Calculated properties

According to r²SCAN, CaMg2Al2 in I4/mmm has an unscreened Drude plasma frequency ħω_p of 5.21 eV, a lowest of the three principal unscreened plasma energies of 3.98 eV, a lowest plasmon frequency of 11.88 eV, a −ε′/ε″ (633 nm) of 0.70, a solar absorptance of an opaque sample of 36 % and a fraction of daylight transmitted by a 10-nm-thick film of 29 %. According to r2SCAN+rVV10, SrCoGa in P4/nmm has an unscreened Drude plasma frequency ħω_p of 2.67 eV, a lowest of the three principal unscreened plasma energies of 2.12 eV, a lowest plasmon frequency of 11.75 eV, a −ε′/ε″ (633 nm) of 0.21, a solar absorptance of an opaque sample of 48 % and a fraction of daylight transmitted by a 10-nm-thick film of 38 %. At the r²SCAN level, BiSc4N3 in P63/mmc shows an unscreened Drude plasma frequency ħω_p of 4.41 eV, a lowest of the three principal unscreened plasma energies of 2.45 eV, a lowest plasmon frequency of 13.71 eV, a −ε′/ε″ (633 nm) of 0.78, a solar absorptance of an opaque sample of 44 % and a fraction of daylight transmitted by a 10-nm-thick film of 58 %. According to r²SCAN, Cu5Ag4 in I4/mmm has an unscreened Drude plasma frequency ħω_p of 8.73 eV, a lowest of the three principal unscreened plasma energies of 8.43 eV, a −ε′/ε″ (633 nm) of 2.6, a solar absorptance of an opaque sample of 15 %, a fraction of daylight transmitted by a 10-nm-thick film of 44 % and a width of the photon-energy range with hyperbolic dispersion of 0.00 eV. According to r²SCAN, ZrAu2 in P6/mmm has an unscreened Drude plasma frequency ħω_p of 5.57 eV, a lowest of the three principal unscreened plasma energies of 5.01 eV, a lowest plasmon frequency of 4.99 eV, a width of the transparent region above the plasmon frequency of 0.00 eV, a −ε′/ε″ (633 nm) of 0.23 and a solar absorptance of an opaque sample of 39 %. According to r²SCAN, PdPtBi in C2/m has an unscreened Drude plasma frequency ħω_p of 5.37 eV, a lowest of the three principal unscreened plasma energies of 5.08 eV, a lowest plasmon frequency of 11.88 eV, a −ε′/ε″ (633 nm) of 0.49, a solar absorptance of an opaque sample of 34 % and a fraction of daylight transmitted by a 10-nm-thick film of 24 %. According to r²SCAN, Mn7C3 in Pnma has an unscreened Drude plasma frequency ħω_p of 1.48 eV, a lowest of the three principal unscreened plasma energies of 1.12 eV, a lowest plasmon frequency of 22.94 eV, a solar absorptance of an opaque sample of 46 %, a fraction of daylight transmitted by a 10-nm-thick film of 21 % and a width of the photon-energy range with hyperbolic dispersion of 0.00 eV. At the r²SCAN level, BaIrZn2Ge in P4/mmm shows an unscreened Drude plasma frequency ħω_p of 3.20 eV, a lowest of the three principal unscreened plasma energies of 3.00 eV, a lowest plasmon frequency of 12.44 eV, a solar absorptance of an opaque sample of 60 %, a fraction of daylight transmitted by a 10-nm-thick film of 36 % and a width of the photon-energy range with hyperbolic dispersion of 0.00 eV. At the r²SCAN level, Y3Co4B4C3 in I4/mmm shows an unscreened Drude plasma frequency ħω_p of 3.34 eV, a lowest of the three principal unscreened plasma energies of 1.87 eV, a lowest plasmon frequency of 18.48 eV, a solar absorptance of an opaque sample of 46 %, a fraction of daylight transmitted by a 10-nm-thick film of 26 % and a width of the photon-energy range with hyperbolic dispersion of 0.00 eV. According to r²SCAN, FeRhCu in P4/nmm has an unscreened Drude plasma frequency ħω_p of 5.39 eV, a lowest of the three principal unscreened plasma energies of 4.96 eV, a −ε′/ε″ (633 nm) of 0.33, a solar absorptance of an opaque sample of 35 %, a fraction of daylight transmitted by a 10-nm-thick film of 18 % and a width of the photon-energy range with hyperbolic dispersion of 0.00 eV. At the r²SCAN level, YRhSi in Pnma shows an unscreened Drude plasma frequency ħω_p of 2.98 eV, a lowest of the three principal unscreened plasma energies of 2.48 eV, a lowest plasmon frequency of 16.37 eV, a solar absorptance of an opaque sample of 51 %, a fraction of daylight transmitted by a 10-nm-thick film of 28 % and a width of the photon-energy range with hyperbolic dispersion of 0.00 eV. At the r2SCAN+U level, KPu2F6 in I4/mmm shows an unscreened Drude plasma frequency ħω_p of 0.71 eV, a lowest plasmon frequency of 0.48 eV, an interband transition threshold of 7.94 eV, a width of the transparent region above the plasmon frequency of 7.46 eV, a solar absorptance of an opaque sample of 92 % and a fraction of daylight transmitted by a 10-nm-thick film of 93 %. According to r²SCAN, Ti2PtC in R-3m has an unscreened Drude plasma frequency ħω_p of 4.18 eV, a lowest of the three principal unscreened plasma energies of 2.20 eV, a lowest plasmon frequency of 10.91 eV, a solar absorptance of an opaque sample of 44 %, a fraction of daylight transmitted by a 10-nm-thick film of 27 % and a width of the photon-energy range with hyperbolic dispersion of 0.00 eV. At the r²SCAN level, Y2AgAu3Al4 in P-4m2 shows an unscreened Drude plasma frequency ħω_p of 5.40 eV, a lowest of the three principal unscreened plasma energies of 4.51 eV, a lowest plasmon frequency of 12.27 eV, a −ε′/ε″ (633 nm) of 0.52, a solar absorptance of an opaque sample of 38 % and a fraction of daylight transmitted by a 10-nm-thick film of 40 %. At the r²SCAN level, La2YIn in P4/mmm shows an unscreened Drude plasma frequency ħω_p of 3.18 eV, a lowest of the three principal unscreened plasma energies of 3.05 eV, a lowest plasmon frequency of 10.35 eV, a −ε′/ε″ (633 nm) of 0.49, a solar absorptance of an opaque sample of 37 % and a fraction of daylight transmitted by a 10-nm-thick film of 25 %. At the r2SCAN+rVV10 level, Ba3AgO in C2/m shows an unscreened Drude plasma frequency ħω_p of 1.89 eV, a lowest of the three principal unscreened plasma energies of 1.61 eV, a lowest plasmon frequency of 3.46 eV, a width of the transparent region above the plasmon frequency of 0.00 eV, a −ε′/ε″ (633 nm) of 0.49 and a solar absorptance of an opaque sample of 53 %. According to r²SCAN, Zr2Rh3Si4 in Cmce has an unscreened Drude plasma frequency ħω_p of 3.14 eV, a lowest of the three principal unscreened plasma energies of 2.62 eV, a lowest plasmon frequency of 19.80 eV, a solar absorptance of an opaque sample of 47 %, a fraction of daylight transmitted by a 10-nm-thick film of 26 % and a width of the photon-energy range with hyperbolic dispersion of 0.00 eV. According to r²SCAN, MoNi2Si2 in P4/mbm has an unscreened Drude plasma frequency ħω_p of 2.83 eV, a lowest of the three principal unscreened plasma energies of 2.18 eV, a lowest plasmon frequency of 21.78 eV, a solar absorptance of an opaque sample of 50 %, a fraction of daylight transmitted by a 10-nm-thick film of 22 % and a width of the photon-energy range with hyperbolic dispersion of 0.00 eV. According to r²SCAN, Ba2RhAg in P21/m has an unscreened Drude plasma frequency ħω_p of 1.82 eV, a lowest of the three principal unscreened plasma energies of 1.48 eV, a lowest plasmon frequency of 7.93 eV, a solar absorptance of an opaque sample of 49 %, a fraction of daylight transmitted by a 10-nm-thick film of 29 % and a width of the photon-energy range with hyperbolic dispersion of 0.00 eV. At the r2SCAN+rVV10 level, SrAuSb in P-6m2 shows an unscreened Drude plasma frequency ħω_p of 2.20 eV, a lowest of the three principal unscreened plasma energies of 1.66 eV, a lowest plasmon frequency of 11.64 eV, a solar absorptance of an opaque sample of 62 %, a fraction of daylight transmitted by a 10-nm-thick film of 25 % and a width of the photon-energy range with hyperbolic dispersion of 0.00 eV. At the r²SCAN level, Y2NiSn4 in Amm2 shows an unscreened Drude plasma frequency ħω_p of 3.98 eV, a lowest of the three principal unscreened plasma energies of 2.95 eV, a lowest plasmon frequency of 13.97 eV, a solar absorptance of an opaque sample of 44 %, a fraction of daylight transmitted by a 10-nm-thick film of 22 % and a width of the photon-energy range with hyperbolic dispersion of 0.00 eV. At the r²SCAN level, MgTi2V in P4/mmm shows an unscreened Drude plasma frequency ħω_p of 2.65 eV, a lowest of the three principal unscreened plasma energies of 2.04 eV, a lowest plasmon frequency of 14.59 eV, a solar absorptance of an opaque sample of 44 %, a fraction of daylight transmitted by a 10-nm-thick film of 23 % and a width of the photon-energy range with hyperbolic dispersion of 0.00 eV. At the r²SCAN level, Zn5Ga6Al in C2/m shows an unscreened Drude plasma frequency ħω_p of 9.80 eV, a lowest of the three principal unscreened plasma energies of 7.68 eV, a lowest plasmon frequency of 13.60 eV, a −ε′/ε″ (633 nm) of 0.64, a solar absorptance of an opaque sample of 17 % and a fraction of daylight transmitted by a 10-nm-thick film of 8 %. According to r²SCAN, TiMnPt2 in P4/mmm has an unscreened Drude plasma frequency ħω_p of 4.17 eV, a lowest of the three principal unscreened plasma energies of 3.80 eV, a lowest plasmon frequency of 11.39 eV, a solar absorptance of an opaque sample of 42 %, a fraction of daylight transmitted by a 10-nm-thick film of 11 % and a width of the photon-energy range with hyperbolic dispersion of 0.00 eV. According to r²SCAN, YHfSi in P4/nmm has an unscreened Drude plasma frequency ħω_p of 2.93 eV, a lowest of the three principal unscreened plasma energies of 1.82 eV, a lowest plasmon frequency of 15.39 eV, a solar absorptance of an opaque sample of 51 %, a fraction of daylight transmitted by a 10-nm-thick film of 27 % and a width of the photon-energy range with hyperbolic dispersion of 0.00 eV. According to r²SCAN, LaPdPb in P-62m has an unscreened Drude plasma frequency ħω_p of 2.18 eV, a lowest of the three principal unscreened plasma energies of 1.81 eV, a lowest plasmon frequency of 12.39 eV, a solar absorptance of an opaque sample of 45 %, a fraction of daylight transmitted by a 10-nm-thick film of 24 % and a width of the photon-energy range with hyperbolic dispersion of 0.00 eV. At the r²SCAN level, Sc2CoIr3Si4 in P-4m2 shows an unscreened Drude plasma frequency ħω_p of 3.83 eV, a lowest of the three principal unscreened plasma energies of 2.59 eV, a lowest plasmon frequency of 20.53 eV, a −ε′/ε″ (633 nm) of 0.08, a solar absorptance of an opaque sample of 42 % and a fraction of daylight transmitted by a 10-nm-thick film of 29 %. According to r²SCAN, NiIr2Pt in Pmm2 has an unscreened Drude plasma frequency ħω_p of 5.87 eV, a lowest of the three principal unscreened plasma energies of 5.10 eV, a −ε′/ε″ (633 nm) of 0.77, a solar absorptance of an opaque sample of 22 %, a fraction of daylight transmitted by a 10-nm-thick film of 11 % and a width of the photon-energy range with hyperbolic dispersion of 0.00 eV. At the r²SCAN level, BaCu7Zn5 in Imm2 shows an unscreened Drude plasma frequency ħω_p of 5.03 eV, a lowest of the three principal unscreened plasma energies of 4.93 eV, a lowest plasmon frequency of 11.06 eV, a −ε′/ε″ (633 nm) of 1.2, a solar absorptance of an opaque sample of 27 % and a fraction of daylight transmitted by a 10-nm-thick film of 32 %. At the r²SCAN level, YAgGa in P-62m shows an unscreened Drude plasma frequency ħω_p of 3.89 eV, a lowest of the three principal unscreened plasma energies of 3.18 eV, a lowest plasmon frequency of 13.12 eV, a solar absorptance of an opaque sample of 44 %, a fraction of daylight transmitted by a 10-nm-thick film of 29 % and a width of the photon-energy range with hyperbolic dispersion of 0.00 eV. According to r²SCAN, Sr2RhGa7 in P-4m2 has an unscreened Drude plasma frequency ħω_p of 4.72 eV, a lowest of the three principal unscreened plasma energies of 3.56 eV, a lowest plasmon frequency of 13.17 eV, a −ε′/ε″ (633 nm) of 0.00, a solar absorptance of an opaque sample of 39 % and a fraction of daylight transmitted by a 10-nm-thick film of 18 %. According to r²SCAN, AuGaSn in P-1 has an unscreened Drude plasma frequency ħω_p of 5.63 eV, a lowest of the three principal unscreened plasma energies of 4.64 eV, a lowest plasmon frequency of 12.94 eV, a −ε′/ε″ (633 nm) of 0.38, a solar absorptance of an opaque sample of 30 % and a fraction of daylight transmitted by a 10-nm-thick film of 12 %.